First-principles data

compound  symmetry  case  theory  remark  result
amorphous 2:3:1 indium-gallium-zinc oxide  -  O atom (bonded to 3 In and 1 Ga at 1.97 to 2.49 Å), melt-quench model no. 7, without defects  LAK on r2SCAN geometries  such values missed their lab check; a learned potential made the glass  ¹⁷O C_Q -2.09 MHz
GaN  -  $\mathrm{Li_{Ga}}$-$\mathrm{Fe_{Ga}}$ pair, charge -2, spin 5/2, about Cs symmetry, nucleus: Ga with 4 N at 1.93 to 1.96 Å, 3.21 Å from the atom with the most spin, mean of 2 alike  DD-PBE0 on HSE06 geometries  -  ⁶⁹Ga quadrupole coupling constant -5.85 MHz; Voronoi spin population of the atom 0.010 electrons
transition state of the gas-phase ligand exchange MoHCp(CO)3 + SiH3N(CH3)2 → Mo(N(CH3)2)Cp(CO)3 + SiH4  -  along the singlet reaction coordinate  ωB97X-D3(BJ)  -  forming Si–H bond length 1.63 angstrom; Mayer bond order of the forming Si-H bond 0.61
theta-Al2O3  C2/m  Ga on Al's site next to a vacancy of Al, charge -2, spin 1/2, on the Al site with 4 O at a mean 1.77 Å and the Al site with 4 O at a mean 1.77 Å, about C1 symmetry, nucleus: Al with 6 O at 1.84 to 2.05 Å, 1.89 Å from the atom with the most spin  HSE06 hybrid DFT  the isotropic part lacks core polarization  ²⁷Al isotropic hyperfine coupling constant -24.8 MHz; b(²⁷Al) = (A$_{∥}$ − A$_{iso}$)/2 1.20 MHz
reaction Ge(GeH$_{3}$)(OH)$_{2}$-GeH$_{3}$ + H2O (Ge-Ge cleavage, aqueous, Ge cluster model)  -  1 further explicit water, in pure water, an alternative to the lowest path found, direct path with no adduct  PBE0-D3(BJ)/SMD//B3LYP-D4  this method missed its lab check; ωB97M-V's barriers for Ge and SiGe are far above those from measured etch rates  largest free energy barrier at 25 °C measured from the reactants or any preceding minimum 157.1 kJ/mol
ZrHfO$_{4}$  Pc  $\mathrm{H_{i}}$-$\mathrm{Sc_{Hf}}$ pair, polar orthorhombic phase, Hf and Zr in alternate (001) planes, charge +1, spin 1/2, about C1 symmetry, nucleus: Zr with 7 O at 2.02 to 2.28 Å, 2.28 Å from the atom with the most spin  DD-PBE0 on HSE06 geometries  the isotropic part lacks core polarization  ⁹¹Zr anisotropic hyperfine coupling constant b (A∥ = a + 2b) 0.32 MHz
Zr  P6$_{3}$/mmc  $\mathrm{C_{i}}$, ground-state site, C–Zr coordination number 6, carbon uptake from CH$_{4}$ with H$_{2}$ evolution  r2SCAN+rVV10 on rescaled r2SCAN geometries  the same calculation in r2SCAN missed its lab check on heats of solution  solution energy without ZPE correction -0.74 eV; solution energy including r2SCAN zero-point energy -1.31 eV
Al-site-doped AlP (F-43m) with 3.8×10²⁰ Mg atoms per cm³ (1.56% of that sublattice)  -  periodically doped with neutral impurities, r2SCAN cell parameters from before doping  r2SCAN meta-GGA  not checked against measurements  ⟨Δa/a⟩ expected on full cell relaxation 0.090 %; linear lattice strain per unit dopant concentration 2.38 Å^3; theoretical band gap change due to dopant-induced lattice strain alone 0.005 eV
amorphous Ga-Zn oxide (Ga:Zn = 1:1)  -  Zn atom (bonded to 4 O; 2.47 Å from the defect) at interstitial H (charge -1; as a hydroxyl; nearest metals Ga at 2.4 Å, Zn at 2.5 Å, Zn at 2.5 Å, Ga at 2.8 Å and Ga at 3.0 Å)  r2SCAN meta-GGA  such values missed their lab check; a learned potential made the glass; metals trap two of the electrons  ⁶⁷Zn C_Q -20.6 MHz; EFG asymmetry parameter η 0.26
AlMo$_{3}$  Pm$\bar{3}$n  $\mathrm{Cr_{Mo}}$  PBEsol on r2SCAN geometries  -  μ(Cr) 0 μB
H-terminated diamond(100)-(2×1), one H per dimer atom, after adsorption of 3.0 HCl per nm²  -  reaction HCl(g) → HCl(surface, split or whole), 1.01 nm² supercell  RPBE//r2SCAN+rVV10  r2SCAN+rVV10 missed its lab check on metals; a rebuilt layer, which a real surface needn't reach  average reaction energy from zero to this coverage 0.59 eV; interval-averaged reaction energy (coverage from 2.0/nm² to the current coverage) 0.01 eV
gaseous Mn(EtCp)(OH)  -  name: (ethylcyclopentadienyl)(hydroxo)manganese  binary-encounter-Bethe (BEB) theory on Hartree-Fock orbitals with an ωB97M-V threshold  not checked against measurements; its ionization threshold is unsure  total ionization cross section at an incident electron energy of 8 eV 0.0244 Å²; total ionization cross section at an incident electron energy of 10 eV 0.595 Å²; total ionization cross section at an incident electron energy of 12 eV 1.37 Å²; total ionization cross section at an incident electron energy of 15 eV 3.01 Å²; total ionization cross section at an incident electron energy of 20 eV 7.02 Å²; total ionization cross section at an incident electron energy of 30 eV 13.3 Å²
Ni in place of one Si atom 1.9 Å below the Co/Si-terminated CoSi2(110) surface  -  Ni relaxes off the site  r2SCAN+rVV10 on rescaled rev-vdW-DF2 geometries  the same calculation in rev-vdW-DF2 missed its lab check on pure metals  Ni-for-Si replacement energy (reference states: ferromagnetic solid for Ni, elemental solid for Si) 0.91 eV; impurity segregation energy, E(this site) − E(same site type 3.8 Å deep) -0.30 eV
TiSi$_{2}$  Fddd  $\mathrm{P_{i}}$, another low-energy configuration, substitutional P on the Si sublattice with the ejected Si left off-lattice, P with 5 Ti and 8 Si neighbors and 0.04 Å from the closest Si site of the perfect crystal  r2SCAN meta-GGA  not checked against measurements; the lowest interstitial has a host atom off its site, which may take a high barrier to reach  energy relative to the most stable r2SCAN site (P with 5 Ti and 9 Si neighbors, host Si displaced off the lattice sites) excluding zero-point energy 0.01 eV
vacant C site near the interface of Al$_{2}$O$_{3}$ on 4H-SiC(0001)  -  SiC side of interface 1 between Si-face 4H-SiC(0001) and Al$_{2}$O$_{3}$, depth 1.4 Å, site with bonds to 4 Si  r2SCAN meta-GGA  one site in one model; shallow levels aren't counted; the defect moves or rebonds away from this site  favoured charge state with the Fermi energy at the 4H-SiC VBM 2 e; defect charge state with the Fermi level at the conduction band edge of 4H-SiC -2 e
Zr_Ti in Ti$_{5}$Si$_{3}$(0001) (Si/Ti-terminated, site depth 5.1 Å)  -  -  RPBE on rescaled rev-vdW-DF2 geometries  the same calculation in rev-vdW-DF2 missed its lab check on pure metals  substitution energy of Zr for Ti relative to bulk Zr and bulk Ti -0.11 eV
interstitial F near the interface of SiO2 on Si(001) (model 2)  -  1.3 Å into the Si from interface 1, bonded to 2 Si at charge +1, bonded to 1 Si at charge -1, Fermi level at the VBM of Si, against F2 molecules  HISS  one site in one model; includes a wider rearrangement of the stack; the defect moves or rebonds away from this site; not checked against measurements  formation energy (q = 0) -3.53 eV
reaction dmap* + HI* → Hdmap* + I* on Cu(111)  -  Hdmap: 1-dimethylamino-2-propanol, dmap: 1-dimethylamino-2-propoxide  r2SCAN+rVV10//rev-vdW-DF2  the same calculation in rev-vdW-DF2 missed its lab check; a lower path, on which other bonds change too, may exist  reaction barrier referenced to the separately adsorbed reactants 0.47 eV
heterostructure of SiO$_{2}$ on 4H-SiC with (11$\bar{2}$0) substrate orientation  -  Si atom (bonded to 2 O at 1.63 to 1.77 Å and 2 C at 1.86 to 1.88 Å; 3.2 Å from the defect's centre; 0.7 Å into the 4H-SiC from the interface) at a Si vacancy (charge +1; spin moment 1 μB; 0.7 Å into the 4H-SiC from the interface) in a stack  PBEsol ΔSCF on HSE06 geometries  atoms' shifts narrowly missed their lab check; one small model of the interface; the mean of any spin-split line; includes a wider rearrangement of the stack; atoms move off their sites; the frozen core made Si's shifts 12% too large in test molecules  ΔE$_{B}$(Si 2p) relative to the mean E$_{B}$ inside the 4H-SiC without the defect 2.03 eV
cubic Y$_{2}$O$_{3}$  Ia$\bar{3}$  $\mathrm{Ni_{Y}}$, Y sublattice position coordinated by 6 O atoms, mean separation 2.28 Å, total spin magnetization 2 μB (charge state -1), 1 μB (charge state -2), metastable state of the -2 defect  DD-r2SCAN  a real capture probably passes through an excited state; one vibration describes it poorly; from an extrapolated curve; such barriers missed their lab check, and real ones can be far lower  electron capture barrier from Marcus theory (initial charge state -1) 0.17 eV
reaction Mo(PhMe)2* → Mo(cyclo[C(CH2)CHCHCHCHCH])(PhMe)* + H* on Mo(110) precovered with 9.1 O per nm²  -  supercell area of 1.75 nm²  optB88-vdW//rev-vdW-DF2  the same calculation in rev-vdW-DF2 missed its lab check on clean surfaces' barriers; the barrier may be too high, as the path starts above the reactants' lowest state; the layer rearranges into a higher form than its reference, and a lower one may exist; any barrier to entering the layer is left out  transition-state energy relative to the gas-phase reactant -0.36 eV
gas-phase conversion of SiH2I2 to SiH2ISCH3 via protonolysis by CH3SH with release of HI  -  -  PW6B95-D3(BJ)//ωB97X-D3(BJ)  -  ΔH$_{r}$(T = 298 K) 14.8 kJ/mol
all-amorphous HfO$_{2}$-on-In$_{3}$GaZn$_{2}$O$_{8}$ stack  -  O vacancy (charge +2; 5.5 Å into the amorphous HfO2 from the interface; nearest its centre are O at 1.3 Å, Hf at 2.1 Å and Hf at 2.2 Å) in a stack  PBEsol on HSE06 geometries  atoms' shifts narrowly missed their lab check; one small model of the interface; includes a wider rearrangement of the stack; atoms move off their sites  defect-induced O 1s BE shift without final-state effects (one atom 3.3 Å from the defect center, lower signed value of the 2 site types there) 0.15 eV; defect-induced chemical shift of the oxygen 1s binding energy (initial state, one atom, higher-valued of 2 environments at 3.3 Å from the defect centre) 0.56 eV; initial-state O 1s XPS shift produced by the defect at a single atomic site 3.5 Å from its center 0.38 eV; initial-state Hf 4f XPS shift produced by the defect at a single atomic site 3.5 Å from its center 0.17 eV; initial-state Hf 4f XPS shift produced by the defect at a single atomic site 3.7 Å from its center 0.32 eV
antipolar Pbca Hf$_{0.5}$Zr$_{0.5}$O$_{2}$ (001) slab in vacuum (6 cation layers)  -  orientation referred to a 10.0 × 5.2 × 5.1 Å cell, alternate Hf and Zr planes, clean slab, 2 La replacing Hf and 1 O vacancy per 53 Å² lateral cell, dopants at the surface cation layer  r2SCAN+rVV10  not checked against measurements  solution energy E$_{sol}$ of La from hexagonal La$_{2}$O$_{3}$, with release of monoclinic HfO$_{2}$ -0.971 eV per La; vacuum-level step change ΔΔE_vac (doped minus undoped, dopant side minus opposite side) -1.40 eV